1. AlB2-type zirconium diboride in #191, -1% strain applied along the [1$\bar{1}$00] axis: PBEsol electronic DOS in a window of about ±0.2 eV centered on the Fermi energy 0.106 states/eV per atom, strain energy 1.744 meV per atom, tension-positive uniaxial stress -5.646 GPa